{"compound": "CoCl", "space_group": "Fm-3m", "system": "start: HSE06", "method": "DFT (HSE06)", "bandgap of the HSE06 calculation used as input to G0W0 [eV]": 2.51}
{"compound": "thortveitite-type Mn2V2O7", "method": "DFT (HSE06)", "bandgap of the HSE06 calculation used as input to G0W0 [eV]": 2.17}
{"compound": "LiCrSe2", "space_group": "P-3m1", "method": "DFT (HSE06)", "bandgap of the HSE06 calculation used as input to G0W0 [eV]": 1.44}
{"compound": "cubic RbNiF3", "space_group": "Pm-3m", "system": "start: HSE06", "method": "DFT (HSE06)", "bandgap of the HSE06 calculation used as input to G0W0 [eV]": 6.17}